Calculated properties

| Formula | Space group | System | experimental value | Functional | Shear modulus [GPa] | Elastic modulus [GPa] |
|---|---|---|---|---|---|---|
| W2Be3Si | P63/mmc | - | - | DFT-r2SCAN | 169 | 410 |
| Ag3AsS4 | Pmn21 | - | - | r2SCAN+rVV10 | 13.5 | 37 |
| Li5EuGe2 | R-3m | - | - | r2SCAN+rVV10 | 16.5 | 42 |
| CrB-type ScSi | - | no spin | - | DFT-PBE | 70 | 172 |
| TiRe2Os | F-43m | no spin | - | DFT-r2SCAN | 115 | 308 |
| GdNiP | I41md | - | - | DFT-r2SCAN | 66 | 170 |
| Ni2Ga3Sb | R-3m | - | - | DFT-r2SCAN | 23 | 59 |
| KLiIr2Te4 | P-3m1 | - | - | DFT-r2SCAN | 33 | 82 |
| TmAu3 | C2/m | - | - | DFT-PBE | 27.1 | 75 |
| KAuS2 | C2/m | - | - | DFT-r2SCAN | 8 | 23 |
| Gd4Pt3Bi4 | P-43m | - | - | DFT-r2SCAN | 39 | 101 |
| Rb2MnSe2 | Ibam | - | - | r2SCAN+rVV10 | 9 | 23 |
| Hf3Os2Pt7 | P4/mmm | - | - | DFT-r2SCAN | 130 | 334 |
| ZrBeSi | P63/mmc | - | - | DFT-PBE | 117 | 275 |
| HfVN | P4/nmm | - | - | DFT-r2SCAN | 157 | 389 |
| ScBeGe | P63/mmc | - | - | DFT-r2SCAN | 85 | 200 |
| ZrOsB | P-62m | - | - | DFT-r2SCAN | 166 | 411 |
| Ti2CoIr | Fm-3m | - | - | DFT-r2SCAN | 87 | 229 |
| RuAuCd2H2 | P4/mmm | - | - | DFT-r2SCAN | 42 | 112 |
| ilmenite-type CaPbO3 | - | - | - | DFT-r2SCAN | 48 | 127 |
| SrI2 | Fm-3m | - | - | r2SCAN+rVV10 | 8 | 22 |
| NaInTe2 | I-42d | - | - | r2SCAN+rVV10 | 5 | 14 |
| LaIrBH | P4/nmm | - | - | DFT-r2SCAN | 72 | 179 |
| Pt6Sb | P4/mmm | - | - | DFT-r2SCAN | 62.3 | 171 |
| Th4Pa3Re3 | P63mc | - | - | DFT-r2SCAN | 31 | 84 |
| V2C | Pnma | - | - | DFT-r2SCAN | 133 | 339 |
| KAgAuP3 | Cc | - | - | r2SCAN+rVV10 | 20 | 55 |
| Re2Rh2Ir | R3m | - | - | DFT-r2SCAN | 173 | 444 |
| GdIr3B2 | P6/mmm | - | - | DFT-r2SCAN | 141.4 | 360 |
| CsBrF2 | R-3m | - | - | r2SCAN+rVV10 | 12 | 31 |
| TmB2C2 | P4/mbm | - | - | DFT-PBE | 125.8 | 308 |
| TlCl | Fm-3m | - | TlCl (Pm-3m): shear modulus = 9 GPa, Young's modulus = 25 GPa | DFT-r2SCAN | 7 | 18 |